PBEsol on r2SCAN+rVV10 geometries run on a free-standing (011) film of 8 cation layers cut from polar orthorhombic (Pca21) HfO2, polar axis c, at -1.5% biaxial strain, with 1 × (OH⁻ added on the positive face and H⁺ added on the negative face) per 36 Å² cell (remark: not checked against measurements; the bare film is only metastable) finished: energy change from the bare film (per pair of charges put on the faces, taking up H2O, negative if favorable) = -3.636 eV
HISS + one-dimensional multiphonon theory with HSE06 coupling run on HZO (HfZrO4) [Pc, no. 7], silicon-on-hafnium substitution, total magnetization (μB): 1 for q = -1, 0 for q = -2 (remark: such values missed their lab check badly, and real capture can be far faster) finished: direct multiphonon capture cross-section at 300 K (electron capture at charge -1) = 1.9e-17 cm²
r2SCAN+rVV10 with HSE06 band edges run on alpha-bismuth selenide, iodine-on-selenium substitution, 6c Wyckoff site, 3-fold coordinated by bismuth at 2.85 Å on average, optimal growth conditions for incorporation, iodine and selenium chemical potentials of -1.06 and -0.73 eV relative to the pure elements (remark: not checked against measurements) finished: formation energy with Fermi level at valence band top (charge +1) = -0.11 eV, formation energy with Fermi level in mid gap = 0.29 eV
DFT (r2SCAN) run on additional Sb atom in phosphosilicate glass (PSG) containing one P atom for every eight Si atoms, charge q = 0, average of all cells (remark: not checked against measurements; the glass is a bond-switching model; a lower path may be missing) finished: barrier to migrate 10 Å from its lowest site = 2.05 eV
LAK on r2SCAN geometries run on amorphous 2:3:1 indium-gallium-zinc oxide, In atom (neighbours O at 2.06, 2.07, 2.09 and 2.09 Å; H at 1.86 Å; nearest metal Ga at 3.21 Å; 1.86 Å from the defect) at interstitial H (charge -1; as H on metal; nearest metals In at 1.9 Å, In at 2.0 Å, Ga at 2.7 Å, In at 3.1 Å and Zn at 3.2 Å) (remark: such values missed their lab check, which had only other elements; a learned potential made the glass; usually not the lowest form at this charge; includes a lasting rearrangement of the glass) finished: quadrupole coupling C_Q of ¹¹⁵In = 247 MHz, field-gradient asymmetry η = 0.55
hybrid DFT (HSE06) run on 4H-SiC [P63mc], Mg on Si's site next to interstitial C, 4H polytype, charge +1, spin 1/2, on the quasi-cubic site of Si, about Cs symmetry, nucleus: Si with 4 C at 1.87 to 1.95 Å, 3.04 Å from the atom with the most spin, mean of 2 alike (remark: the isotropic part lacks core polarization) finished: isotropic ²⁹Si hyperfine coupling a = -12.4 MHz, axial ²⁹Si hyperfine coupling b (A∥ = a + 2b) = -2.22 MHz
r2SCAN+rVV10 run on pristine Ta(110), surface Ta atom (bonded to 10 Ta, and to Cl and Si of the adsorbate; 0.1 Å above the adsorbate-free surface's top heavy atom; one of 2 alike) beside reacted SiH2Cl2 (split into SiH (on Ta), H (on Ta) and 2 × Cl (on Ta)), at a coverage of 0.81/nm² (remark: other products may be lower) finished: shortest bond length Ta-Ta = 2.85 Å, longest bond length Ta-Ta = 3.35 Å, bond length Ta-Cl (to the adsorbate) = 2.60 Å, bond length Ta-Si (to the adsorbate) = 2.75 Å
rev-vdW-DF2 on r2SCAN+rVV10 geometries run on amorphous-phase Nb2O5, reaction Nb-O + HF → Nb-F + H-O of one molecule with one Nb-O bond, representative scissile bond of 2 Å, attacked Nb center 6-fold coordinated by O, departing O 2-fold by Nb with a bond angle of 163° (remark: barely checked against measurements; a learned potential made the glass; other bonds change too; probably about 0.2 eV too low, to judge by coupled cluster on molecules; the search is unsure in glasses with a metal; includes the molecule's move from another atom, where it may react more easily; the attacked bond doesn't fully break) finished: activation barrier (from the molecule's lowest state beside the bond) = 1.03 eV
rev-vdW-DF2 with spin-orbit coupling run on WSe2 multilayer (6 layers, AbA/BcB/AbA/BcB/CaC/AbA stacking, bottom to top), bottom-up stacking notation, uppercase anions (remark: not checked against measurements) finished: mean electrostatic potential at layer 2's atoms minus layer 1's (from the bottom) = -40.4 mV, mean electrostatic potential at layer 3's atoms minus layer 2's (from the bottom) = 49.5 mV, mean electrostatic potential at layer 4's atoms minus layer 3's (from the bottom) = -51.4 mV, mean electrostatic potential at layer 5's atoms minus layer 4's (from the bottom) = -53.1 mV, mean electrostatic potential at layer 6's atoms minus layer 5's (from the bottom) = -61.5 mV
harmonic transition-state theory on r2SCAN+rVV10//rev-vdW-DF2 run on dissociation of adsorbed HCOOH into adsorbed CHOH and O on Rh(211) with 1.7 preadsorbed Cp ligands per nm², surface cell area 1.78 nm² (remark: the same calculation in rev-vdW-DF2 missed its lab check on clean surfaces' barriers; the barrier may be too high, as the path starts above the reactants' lowest state; the search may have missed a lower arrangement of the layer; any barrier to entering the layer is left out; the slab's lower magnetic state isn't used) finished: log10 of the reaction probability per collision from the gas (300 °C, if the layer doesn't block it) = -3.4
RPBE//rev-vdW-DF2 run on reaction Hf(MeCp)(NH)* → Hf(NH)* + (MeCp)* on Hf/N-terminated HfN(100) (remark: close to its periodic image, so may depend on the cell's size) finished: activation barrier from the adsorbed reactant = 2.23 eV
hybrid DFT (HSE06) run on bixbyite indium oxide [Ia-3, no. 206], arsenic-on-oxygen substitution, charge +2, spin 1/2, about C1 symmetry, nucleus: O with 1 As at 1.79 Å and 2 In at 2.23 to 2.24 Å, 1.79 Å from the atom with the most spin (remark: this charge is never the stable one) finished: principal ¹⁷O hyperfine value (smallest in size) = 4.59 MHz, principal ¹⁷O hyperfine value (middle in size) = 7.26 MHz, principal ¹⁷O hyperfine value (largest in size) = -39.1 MHz, core-polarization part of the isotropic ¹⁷O hyperfine coupling = 11.2 MHz
B3LYP-D4/C-PCM with no outer waters run on aqueous [Zr(C2H4NO2)(C2H5NO2)(OH)(H2O)3]²⁺, pentagonal bipyramidal, singlet, ligand bound by 1 amine N and 2 carboxyl O, protonated at amine N; ligand, in any protonation state: glycinate finished: highest harmonic wavenumber = 3858 cm-1
DFT (r2SCAN) run on gallium arsenide (GaAs) [F-43m, no. 216], ordered substitutional alloy with P occupying 1/8 of the As sites, Ga8As7P (F-43m), uncharged cell, pure shear stress on (111) along [11-2], other stresses zero finished: distance between the Ga-As neighbours that the load stretches most (at 0% shear strain) = 2.458 Å, distance between the Ga-As neighbours that the load stretches most (at 1.4% shear strain) = 2.458 Å, distance between the Ga-As neighbours that the load stretches most (at 3.5% shear strain) = 2.461 Å, distance between the Ga-As neighbours that the load stretches most (at 7% shear strain) = 2.465 Å, distance between the Ga-As neighbours that the load stretches most (at 10.5% shear strain) = 2.473 Å, distance between the Ga-As neighbours that the load stretches most (at 14% shear strain) = 2.482 Å
HSE06 on r2SCAN geometries run on amorphous GaZnO_x (Ga/Zn = 1/1), Zn atom (bonded to 4 O; to 5 O without the defect; 2.15 Å from the defect) at an O vacancy (charge +2; the missing O was bonded to 2 Ga and 2 Zn; nearest metals Ga at 1.8 Å, Ga at 2.0 Å, Zn at 2.1 Å, Zn at 2.6 Å and Zn at 3.4 Å) (remark: such values missed their lab check; a learned potential made the glass) finished: quadrupole coupling C_Q of ⁶⁷Zn = 25.1 MHz
hybrid DFT (HSE06) run on α-quartz silica [P3221, no. 154], zirconium-on-silicon substitution neighboring an arsenic-on-silicon substitution, charge 0, spin 1/2, about C1 symmetry, nucleus: O with 1 Si at 1.63 Å, 1 As at 1.86 Å and 1 Zr at 2.84 Å, 1.86 Å from the atom with the most spin (remark: this charge is never the stable one) finished: principal ¹⁷O hyperfine value (smallest in size) = -85.6 MHz, principal ¹⁷O hyperfine value (middle in size) = -85.9 MHz, principal ¹⁷O hyperfine value (largest in size) = -202 MHz, core-polarization part of the isotropic ¹⁷O hyperfine coupling = 30.9 MHz